Calculated properties

Within HSE06 on r²SCAN geometries, an In atom (neighbours O at 2.13, 2.16, 2.18 and 2.24 Å; nearest metal Zn at 3.23 Å; 1.96 Å from the defect) with the most spin in its sphere at an O vacancy (charge +1; the missing O was bonded to 2 In and 2 Zn; nearest metals Zn at 1.9 Å, In at 2.0 Å, In at 2.5 Å, Zn at 3.0 Å and Ga at 3.4 Å) in non-crystalline In–Ga–Zn oxide with [In]:[Ga]:[Zn] = 1:1:2 (remark: a learned potential made the glass; this form is never the stable one in HSE06) is found to have a net s spin on the atom (in its PAW sphere) of 0.117 electrons, a net p spin on the atom (in its PAW sphere) of 0.076 electrons and a net d spin on the atom (in its PAW sphere) of 0.010 electrons.
Within detailed balance with unit sticking on rev-vdW-DF2, HCN on the Al-terminated (100) surface of RuAl (remark: this method missed its lab check on binding energies) is found to have a log10 of the desorption rate constant in s⁻¹ (200 °C) of 1.4, a log10 of the desorption rate constant in s⁻¹ (300 °C) of 4.2 and a log10 of the desorption rate constant in s⁻¹ (400 °C) of 6.1.
An O atom (bonded to 2 In, 1 Ga and 1 Zn at 1.90 to 2.30 Å) in non-crystalline In–Ga–Zn oxide with [In]:[Ga]:[Zn] = 5:1:3 (defect-free, quenched sample 3) was studied in r²SCAN with semicore states (remark: such values missed their lab check; a learned potential made the glass), where its quadrupole coupling C_Q of ¹⁷O equals 2.06 MHz.
Within rev-vdW-DF2, MoO(C6H6)(ads) → Mo(C6H6)(ads) + O(ads) on the Mo(111) surface (remark: this method puts whole depositions too far uphill) is found to have a reaction energy (each species adsorbed separately) of 0.03 eV.
Within ωB97M-V/SMD//B3LYP-D4, the cleavage of the Ge–H bond in the GeH(SiH3)(OH)–H cluster model of SiGe by HF2⁻ in aqueous solution (3 further explicit waters, etchant at 1 mol/L, associative path) (remark: this method missed its lab check) is found to have a Gibbs energy of the reactant complex relative to the separated reactants (25 °C) of 21.4 kJ/mol, a Gibbs energy of the first transition state relative to the separated reactants (Ge-F forms and 2 H transfers, 25 °C) of 46.7 kJ/mol, a Gibbs energy of the intermediate relative to the separated reactants (adduct, 25 °C) of 33.3 kJ/mol, a Gibbs energy of the second transition state relative to the separated reactants (Ge-H breaks and H transfer, 25 °C) of 115.3 kJ/mol and a Gibbs energy of the product complex relative to the separated reactants (25 °C) of -10.9 kJ/mol.
Within RPBE//r²SCAN+rVV10, the etch step (*Ge)2(*SiCl)SiCl + HCl(g) → (*Ge)(*SiCl)SiCl2 + *GeH (HCl breaking the Si-Ge back bond; Ge in place of two of the site's Si neighbours) on Cl/Si(100)-(2×1) with Cl-Si-Si-Cl dimers (1.18 nm² cell) (remark: not checked against measurements) is found to have an adsorption energy before reaction (negative if bound) of 0.07 eV and a reaction energy (from the separated reactants to the product) of 1.05 eV.
Within B2GP-PLYP-D3(BJ)//ωB97X-D3(BJ), the gas-phase dissociative electron attachment e⁻ + InMe(CF3) → InMe + CF3⁻ (remark: not checked against measurements) is found to have a thermochemical threshold energy at 0 K of -0.56 eV.
the fragmentation of an isolated Pt(CO)3 molecule into Pt(CO)2⁻ and CO upon electron attachment was studied in PBE0-D3(BJ)//ωB97X-D3(BJ) (remark: not checked against measurements), where its thermochemical threshold energy at 0 K equals 0.04 eV.